Simulation summary

With RPBE//rev-vdW-DF2, we obtain for the reaction Ir(C2H4)2(acac)* → Ir(C2H4)2* + acac* on Ir(211) precovered with 2.2 Si per nm² (1.82 nm² cell, acac: acetylacetonate) a transition-state energy relative to the gas-phase reactant of -0.56 eV. With harmonic transition-state theory on RPBE//rev-vdW-DF2, we obtain for the TiBr3–Br bond-breaking step TiBr4* → TiBr3* + Br* on Al-terminated Al3Ti(110) with 5.7 C2H5 nm⁻² preadsorbed (1.4 nm² of surface per periodic cell) (remark: the barrier may be too high, as the path starts above the reactants' lowest state; the program warned about an electronic state; the layer rearranges into a higher form than its reference, and a lower one may exist; only an estimate, as no saddle converged; may be too fast, as any rise to the separated fragments isn't counted) a base-10 logarithm of the reaction probability per incident gas molecule at 300 °C, if not blocked by the layer of -22.7. With DFT (LDA), we obtain for polar orthorhombic (Pca21) HfO2 with Lu on 6.25% of the cation sites and compensating vacancies on 1.56% of the O sites (-2% biaxially strained (111) film, disorder represented by a single Hf30Lu2O63 SQS, concerted polarization flip via Pbcm as the oxygens pass between cations from one side of their plane to the other) (remark: not checked against measurements) a ΔEsw (switching barrier) of 143.8 meV per formula unit, a reaction energy of polarization switching, E_final − E_initial, without dopant rearrangement of 8.3 meV per formula unit and a Ps along c (ΔP/2) of 66.0 μC/cm². Calculations on Al(CH3)2 adsorbed on F-precovered (14.9 nm⁻²) Al-terminated RuAl(100) (1.07 nm² of surface per periodic cell) with r²SCAN+rVV10//rev-vdW-DF2 (remark: the same calculation in rev-vdW-DF2 missed its lab check on clean surfaces; the surface itself rearranges; it binds differently on the clean surface) yield a shift in adsorption energy vs. the clean surface (positive if weaker) of -1.95 eV. With rev-vdW-DF2//r²SCAN+rVV10, we obtain for CH4 on the pristine TiO2-terminated (001) surface of tetragonal SrTiO3 (molecular adsorption, coverage 0.83 nm⁻²) (remark: the real surface's reconstruction is left out) an adsorption energy, negative when adsorption is favourable of -0.19 eV. Calculations on silicon-site nickel (Ni_{Si}) in rhodium monosilicide (Pnma) with DFT-r2SCAN (remark: not checked against measurements) yield a Ni impurity formation energy, referenced to bulk Ni and bulk Si of 2.67 eV. Calculations on W at the coincidence interface of Cu(111) with Ti(0001) (one solute atom per 0.66 nm², matched at 4:3 surface cells, rotated by 30°, Ti strained by -0.6% and -0.6%) with DFT-PBEsol (remark: the same calculation in r2SCAN missed its lab check; an idealized interface, with no sites tried inside the Ti; the conductor would break within itself first) yield a ΔW_sep per solute atom (Rice-Wang), solute on the Cu fracture surface, negative for embrittlement of 0.84 eV. Calculations on an O atom (neighbours Zn at 1.87 Å (which has 4 O), Zn at 1.91 Å (4 O), Zn at 1.93 Å (4 O)) in amorphous oxide of Ga and Zn in the atomic ratio 1:5 (pristine, quenched model 2, 1 eV broadening, energies calibrated against the measured ZnO peak) with r²SCAN with half a core hole (remark: not checked against measurements; a learned potential made the glass) yield an O K-edge absorption cross section at the 1st of 3 peaks of 1.22 Mb, an oxygen K-edge photoabsorption cross section at peak 2 of 3 of 0.57 Mb and an O K-edge absorption cross section at the 3rd of 3 peaks of 0.45 Mb.